First-principles data

DFT (r2SCAN) run on Rb2KAu3Bi2 [R-3m], at 3 GPa finished: lowest optical phonon at the zone centre (negative if imaginary) = 30.11 cm⁻¹
hybrid DFT (HSE06) run on BaAu2B2 [I4/mmm] (remark: doubtful: it includes the strain energy of another functional's geometry) finished: formation energy = 0.4 eV/atom
DFT (PBEsol) run on Ba2CaO3 [Immm, #71] finished: elastic Debye temperature = 350.9 K
DFT (r2SCAN) run on B4P3Sb [Amm2, #38] (remark: without LO-TO splitting) finished: highest zone-center phonon frequency = 785 cm-1
SG4 run on Cu2SnTe3 [Imm2, #44] finished: formation energy = -0.1 eV/atom; vs experiment: Cu2SnTe3 (phase not stated): formation enthalpy = -118.7 kJ/mol, or -0.205 eV/atom (298 K, EMF)
DFT (PBEsol) run on Pb5HgSe4Te2 [P-6m2, #187] finished: lowest optical phonon at the zone centre (negative if imaginary) = 11.78 cm⁻¹
revM11 run on cesium selenide (Cs2Se) [Fm-3m, #225] finished: calculated smallest direct gap = 6.301 eV
PBEsol+D3(BJ) run on rhombohedral lanthanum aluminate, -1.5% biaxial strain in the (0001) plane finished: energy relative to the unstrained cell = 7.078 meV/atom, mean in-plane stress, positive in tension = -7.334 GPa
WC run on LiNi2Si [Fm-3m, #225] finished: lowest optical phonon at the zone centre (negative if imaginary) = 217.6 cm⁻¹
r2SCAN+rVV10 run on ZrPbPtS6 [P3m1, #156], on the lattice of ZrSnPtS6 (remark: without LO-TO splitting) finished: highest zone-center phonon frequency = 353 cm-1
DFT (r2SCAN) run on hexagonal InGaO3 [P63/mmc, #194], +0.8% biaxial strain in the (11-20) plane finished: lowest optical phonon at the zone centre (negative if imaginary) = 85.02 cm⁻¹, mean lattice thermal conductivity at 300 K = 22.17 W/(m K), lattice thermal conductivity across the c axis at 300 K = 23.60 W/(m K), lattice thermal conductivity along the c axis at 300 K = 19.31 W/(m K), mean lattice thermal conductivity at 300 K with a single isotope of each element = 22.27 W/(m K)
DFT (r2SCAN) run on InAgZn [P-6m2] finished: density = 8.246 g/cm³, mean distance to the nearest neighbour = 2.770 Å, lattice constant a = 4.527 Å, lattice constant c = 3.268 Å, mean distance from the In site to its 14 nearest neighbours = 3.109 Å
MACE-MPA-0 (machine-learned potential) run on Mg4ZrSnO8 [P2/m, #10] finished: formation energy = -2.7 eV/atom
HSE06+D3 run on Na2HfI6 [R-3, #148] finished: calculated band gap = 3.2 eV
hybrid DFT (HSE06) run on HfV3P2 [I4mm, #107] finished: formation energy = -1.0 eV/atom
HSE12s run on Nb5Cr [Cmmm, #65] finished: calculated band gap = 0.0 eV
MS0 run on NbTaV [Imma, #74] finished: density of states within about 0.2 eV of the Fermi level = 1.104 states/eV per atom
PET-OMAD-S (machine-learned potential) run on Cd5SSe2Te2 [R3m, #160] (remark: without LO-TO splitting) finished: highest zone-center phonon frequency = 202 cm-1
SevenNet-0 (machine-learned potential) run on B7PSb6 [I-4m2] finished: bulk modulus = 117 GPa
DFT (PBEsol) run on Ge13C [I-4m2, #119] finished: elastic constant C33 = 121.0 GPa, elastic constant C44 = 59.20 GPa, Poisson's ratio (Hill average) = 0.238, Vickers hardness (empirical estimate) = 7.130 GPa, longitudinal speed of sound in a polycrystal = 5.053 km/s, transverse speed of sound in a polycrystal = 2.962 km/s
PET-OMAD-S (machine-learned potential) run on AlIn2As3 [P6322, #182] finished: bulk modulus = 70 GPa
r2SCAN+SOC run on Ti4GaSn [P-6m2, #187], -1.5% biaxial strain in the (11-20) plane finished: volume = 17 Å³/atom
rVV10 run on SiSSe [C2/m, #12], -4.5% biaxial strain in the (001) plane finished: lowest optical phonon at the zone centre (negative if imaginary) = 66.79 cm⁻¹
DFT (r2SCAN) run on ScCuSe2 [C2/m, #12] finished: formation energy = -1.3 eV/atom